Computed values

We ran DFT-HSE06 on monoclinic Ag₃Al₅ (space group P2/m) and found that its bulk elastic modulus is 87 GPa.